Calculated properties

[r²SCAN+rVV10] tetragonal PbLa2S4(100) (space group I-42d), another cut (remark: may be polar): surface energy = 0.92 J/m2
[r²SCAN] monoclinic LaAgRu4O12 (space group C2/m): largest atomic moment = 1.34 μB, magnetisation = 0.00 T, lead of parallel spins over the best other order = -171 meV per magnetic atom
[r²SCAN+rVV10] Pt2Hg (space group P-3m1), (10-11) surface: surface energy = 1.25 J/m2
[r²SCAN+rVV10] Cs8Ga27Sb19 (space group R3), (3-1-21) surface (remark: may be polar): surface energy = 0.66 J/m2
[an optimally tuned hybrid (PBE-based)] rhombohedral MoO3 (space group R3c): tuned share of exact exchange at short range = 17.8 %, spread of the Wannier function that it's tuned on = 1.21 Å²
[r²SCAN+rVV10] tetragonal K8Ag4InAl3As8 (space group P-42m): net magnetic moment = 0.00 μB/atom
[r²SCAN] monoclinic Cs2CuNbTe4 (space group C2): shear modulus = 6 GPa, Young's modulus = 15 GPa
[r²SCAN] tetragonal MgPd4Au3 (space group I4/mmm): shear modulus = 37 GPa, Young's modulus = 102 GPa
[HSE] tetragonal CuBO2 (space group I-42d), temperature: 300: lattice thermal conductivity along c at 300 K by the Boltzmann equation in HSE06 = 8.36 W/(m K)
[r²SCAN's bands fitted to HSE06's (with spin-orbit coupling)] orthorhombic InS (space group Pnnm): band gap of the bands used, in HSE06 with spin-orbit coupling = 2.20 eV
[r²SCAN+rVV10] tetragonal Hg2CdZnSe4 (space group P-42m), temperature: 300: lattice thermal conductivity in its best direction at 300 K by the Boltzmann equation in r2SCAN = 0.82 W/(m K), mean lattice thermal conductivity with one isotope of each element at 300 K by the Boltzmann equation in r2SCAN = 0.73 W/(m K), share of the heat-carrying phonons' scattering that is by four-phonon collisions in r2SCAN with dispersion forces at 300 K = 44 %, free path beyond which half of the heat is carried at 300 K by the Boltzmann equation in r2SCAN = 5.4 nm, lattice thermal conductivity along a at 300 K by the Boltzmann equation in r2SCAN = 0.82 W/(m K), lattice thermal conductivity along b at 300 K by the Boltzmann equation in r2SCAN = 0.82 W/(m K)
[r²SCAN] rhombohedral Zr2CN (space group R-3m): net magnetic moment = 0.00 μB/atom